Q: What does rev-vdW-DF2 give for the reaction Rh(EtCp)(cod)* + O* → Rh(cyclo[CCH2CH2CHCHCH2CH2CH])(EtCp)* + OH* on Rh(211) (cod: 1,5-cyclooctadiene) (remark: this method missed its lab check; the barrier may be far too high, as the path may not begin at the reactant's lowest pose)?
A: The transition-state energy relative to the separately adsorbed reactants is 0.87 eV.

Q: What does r2SCAN + transition-state theory with a kT/h prefactor give for near-interfacial V_O in an amorphous Al2O3/InGaZn4O7 bilayer, both layers amorphous (6.7 Å into the amorphous InGaZn4O7 from interface 2, total charge +1, reaction: H in the O vacancy → the vacancy + H on a nearby anion) (remark: one path at one site in one model; not checked against measurements)?
A: The log10(k_forward [s⁻¹]), ZPE included, at 125 °C is -3.3 and the log10(k_forward [s⁻¹]), ZPE included, at 400 °C is 3.6.

Q: What does LAK on r2SCAN geometries give for Ti-doped InGaZnO4 (R3m, 11.1% of Ga sites substituted, 1.4×10²¹ cm⁻³) (ordered uncharged dopants in a crystal with separate gallium and zinc layers, r2SCAN-optimized lattice of the undoped material, spin-orbit effects ignored) (remark: not checked against measurements)?
A: The Fermi energy measured from the bottom of the conduction band is 1.190 eV.

Q: What does harmonic transition-state theory on optB88-vdW//rev-vdW-DF2 give for the reaction TiCpCl* → TiCl* + (Cp)* on Si-terminated C54-TiSi2(111) (remark: the same calculation in rev-vdW-DF2 missed its lab check on barriers; the saddle is mainly another motion than the bond's breaking)?
A: The log10 of the forward rate constant in s⁻¹ at 200 °C is 0.4, the log10 of the forward rate constant in s⁻¹ at 300 °C is 2.7 and the log10 of the forward rate constant in s⁻¹ at 400 °C is 4.3.

Task: estimate the optB88-vdW//rev-vdW-DF2 result for the reaction WBr5* + H* → WBr4* + HBr* on W(110) (remark: this method puts whole depositions too far uphill).
Answer: energy of reaction with all species adsorbed separately 1.34 eV

Task: estimate the r2SCAN+rVV10 result for a (111)-oriented SrTiO3/BaTiO3 perovskite superlattice (R3m structure, 1/3 cation layers per period, no external stress, a ≤ b ≤ c in pseudocubic notation) (remark: not checked against measurements).
Answer: lattice parameter a 3.978 Å, unit-cell dimension b 3.978 Å, c-axis lattice constant 3.978 Å, V per formula unit 62.95 Å3, mean bridging-anion bond angle between neighbouring octahedra 173.1 deg and maximum angular distortion of the unit cell from 90° 0.1 deg

Q: What does ωB97M-V//ωB97X-D3(BJ) give for the gas-phase dissociative electron attachment e⁻ + TiCp2Cl2 → TiCp2Cl⁻ + Cl (remark: not checked against measurements)?
A: The thermochemical threshold at 0 K is 2.11 eV.

Q: What does DFT-r2SCAN give for a Ga atom (bonded to 4 O; 3.90 Å from the defect) at an O vacancy (charge 0; the missing O was bonded to 1 In, 1 Ga and 2 Zn; nearest metals Zn at 1.5 Å, Ga at 1.7 Å, In at 1.9 Å, Zn at 2.6 Å and Zn at 3.6 Å) in amorphous phase of In-Ga-Zn-O with 2:1:2 cation stoichiometry (remark: not checked against measurements; a learned potential made the glass; with the core hole its sign may differ)?
A: The initial-state gallium 1s core-electron binding energy minus its mean value in the film without defects is -0.07 eV and the initial-state ΔBE(Ga 1s) vs. the same atom without the defect is -0.06 eV.

Task: estimate the rev-vdW-DF2//r2SCAN+rVV10 result for the reaction AlCl3 → AlCl2* + Cl* (dissociative adsorption) on bare Mo(110) facet (1.12 nm² slab cell) (remark: not checked against measurements).
Answer: adsorption energy before reaction, E(adsorbed) − E(separated) -2.44 eV

Q: What does PBE0-D3(BJ) give for gaseous Si(SiH3)Cl3?
A: The Si-Si distance (centre to ligand) is 2.330 Å, the central-atom-to-ligand Si-Cl distance is 2.044 Å, the IAO net atomic charge on the central silicon atom is 0.87 e and the Bader partial charge on the Si centre is 1.75 e.

Task: estimate the rev-vdW-DF2 with HSE06 band edges result for interstitial Ta in 2H-WSe2 (P63/mmc) (with the pure elements as reservoirs) (remark: a lower state may be missing; not checked against measurements).
Answer: defect formation enthalpy with the Fermi energy at midgap 5.22 eV and stable charge state q at midgap E_F 2 e

Task: estimate the DFT-r2SCAN result for Ge on Al's site in α-Al2O3 (R-3c) (charge -1) (remark: such values missed their lab check, which had only other elements).
Answer: Al 2p binding energy shift relative to defect-free bulk in the initial-state approximation (single atom 2.8 Å from the defect centre) -0.55 eV, initial-state chemical shift of the Al 2p binding energy with respect to the defect-free host, averaged over 3 atoms located 2.9 Å from the center of the defect -0.44 eV and initial-state chemical shift of the Al 2p binding energy with respect to the defect-free host, averaged over 3 atoms located 3.1 Å from the center of the defect -0.44 eV

Q: What does G0W0 from r2SCAN + r2SCAN relaxation energies give for Ge substituting for Mg in sellaite (MgF2) (remark: an unsure finite-size correction; the host's gap may be too narrow; not converged with the cell's size; not checked against measurements)?
A: The (+2/0) defect level above the top of the valence band is 6.16 eV.

Task: estimate the HSE06 on r2SCAN geometries result for an H atom (of a hydroxyl; nearest O at 0.995 and 1.59 Å; its O has Ga at 1.89 Å (which has 5 O), In at 2.22 Å (6 O)) at interstitial H (charge +1; as a hydroxyl; nearest metals Ga at 2.4 Å, Ga at 2.5 Å, In at 2.6 Å, In at 2.9 Å and In at 3.1 Å) in non-crystalline In-Ga oxide of metal composition In:Ga = 1:2 (remark: such values missed their lab check, which had only other elements; a learned potential made the glass).
Answer: NQCC C_Q for ²H 0.198 MHz and electric field gradient asymmetry parameter 0.10

Q: What does DFT-r2SCAN give for C substituting for O next to C substituting for O in m-ZrO2 (charge +4, at a 3-fold site of O, C1 symmetry, atom: the other of the defect's two C, with 1 C, 2 O and 3 Zr as neighbours)?
A: The ω_E (stiffest axis, all other atoms clamped) is 1219 cm^-1, the single-atom vibrational frequency along the axis of intermediate stiffness with all other atoms frozen is 925 cm^-1 and the single-atom vibrational frequency in the softest direction with all other atoms frozen is 679 cm^-1.

Task: estimate the ωB97M-V//ωB97X-D3(BJ) result for the gas-phase dissociative electron attachment e⁻ + Se(SiMe3)F → SeF + SiMe3⁻ (remark: not checked against measurements).
Answer: thermochemical threshold at 0 K 2.47 eV